{"formula": "6.3 O per nm² adsorbed on Ge(100)-(2×1) with both atoms of every dimer singly capped by H", "case": "reaction H2O(g) → O(surface) + H2(g), in-plane supercell area: 1.28 nm2", "xc": "(RPA+rSE)@PBEsol//r²SCAN+rVV10", "remark": "r2SCAN+rVV10 missed its lab check on metals; a rebuilt layer, which a real surface needn't reach", "mean differential reaction energy over the range from zero to this coverage [eV]": -0.46}
{"formula": "iridium (100) surface, bare before adsorption, with 0.9 × 10¹⁴ O atoms/cm² adsorbed", "case": "reaction H2O(g) → O(surface) + H2(g), in-plane supercell area: 1.18 nm2", "xc": "RPBE//r²SCAN+rVV10", "remark": "r2SCAN+rVV10 missed its lab check", "mean differential reaction energy over the range from zero to this coverage [eV]": 0.72}
{"formula": "I-adsorbed Si(100) (θ = 10.2 I/nm², clean starting surface: p(2×2), buckled dimers)", "case": "reaction HI(g) → I(surface) + 1/2 H2(g), in-plane supercell area: 1.18 nm2", "xc": "rev-vdW-DF2//r²SCAN+rVV10", "remark": "r2SCAN+rVV10 missed its lab check on metals; a rebuilt layer, which a real surface needn't reach", "mean differential reaction energy over the range from zero to this coverage [eV]": -1.18}
{"formula": "initially bare 4H-SiC(11-20), after adsorbing 0.9 S per nm²", "case": "reaction H2S(g) → S(surface) + H2(g), 1.07 nm² cell", "xc": "(RPA+rSE)@PBEsol//r²SCAN+rVV10", "remark": "r2SCAN+rVV10 missed its lab check on metals", "mean differential reaction energy over the range from zero to this coverage [eV]": -1.36}